First-principles data

[r2SCAN+rVV10] CsHg4Ga5Se12 (P1, #1), (1-11) facet: surface energy = 0.43 J/m2
[DD-RSH-CAM with spin-orbit coupling] MgZn3Te4 (I-42m): calculated excess of the least direct gap over the band gap by DD-RSH-CAM = 0.00 eV
[r2SCAN+rVV10] CsCl-type LaIn (Pm-3m, #221): density = 6.92 g/cm³, energy above competing phases = 21 meV/atom, cohesive energy = 4.08 eV/atom, states at Fermi level = 0.41 per eV per atom
[r²SCAN] U2Pt2In (P4/mbm, #127): energy of formation = -0.80 eV/atom